Simulation summary

PBEsol on HSE06 geometries run on a-HfO2 on a-SiO2, interstitial H (charge +1; 5.8 Å into the amorphous HfO2 from the interface; nearest its centre are H at 0.0 Å, O at 1.0 Å and O at 1.7 Å) in a stack (remark: atoms' shifts narrowly missed their lab check; one small model of the interface) finished: initial-state shift in the 4f binding energy of one hafnium atom caused by the defect centered 2.9 Å away = 0.14 eV, initial-state shift in the 1s binding energy of one oxygen atom caused by the defect centered 3.0 Å away = 0.14 eV, initial-state shift in the 1s binding energy of one oxygen atom caused by the defect centered 3.1 Å away = 0.12 eV, initial-state Hf 4f BE shift due to the defect for the atom with the lower of 2 distinct values 3.3 Å from its center = 0.11 eV, defect-induced chemical shift of the hafnium 4f binding energy (initial state, one atom, higher-valued of 2 environments at 3.3 Å from the defect centre) = 0.19 eV, initial-state shift in the 1s binding energy of one oxygen atom caused by the defect centered 3.3 Å away = 0.13 eV
PBEsol on r²SCAN geometries run on monoclinic HfO2(001) between Ti3AlC(001) electrodes, Cl on O's site (2.2 Å into the monoclinic HfO2(001) from the electrode's outer plane; nearest its centre are Cl at 0.0 Å, Ti at 2.4 Å and Hf at 2.4 Å) in a stack (remark: atoms' shifts narrowly missed their lab check; one small model of the interface; the stack's own moments are left out) finished: initial-state shift in the 4f binding energy of one hafnium atom caused by the defect centered 3.0 Å away = -0.01 eV, initial-state shift in the 1s binding energy of one oxygen atom caused by the defect centered 3.0 Å away = -0.01 eV, initial-state shift in the 2p binding energy of one aluminum atom caused by the defect centered 3.2 Å away = 0.03 eV, initial-state shift in the 2p binding energy of one aluminum atom caused by the defect centered 3.3 Å away = 0.02 eV, initial-state shift in the 4f binding energy of one hafnium atom caused by the defect centered 3.4 Å away = 0.01 eV, initial-state shift in the 1s binding energy of one oxygen atom caused by the defect centered 3.5 Å away = 0.07 eV